First-principles data

Ag3Ni2RhO6 (C2/m) by HSE06 => largest unsigned sphere-projected magnetic moment among nickel sites 1.51 Bohr magnetons, largest unsigned sphere-projected magnetic moment among rhodium sites 0.61 Bohr magnetons
NiAsSe (P2_1/c) by HSE06 => largest unsigned sphere-projected magnetic moment among nickel sites 1.02 Bohr magnetons
TiVO3 (R3c) by HSE06 => largest unsigned sphere-projected magnetic moment among vanadium sites 1.99 Bohr magnetons
YNb4S8 (P6_3/mmc) by HSE06 => largest unsigned sphere-projected magnetic moment among niobium sites 0.15 Bohr magnetons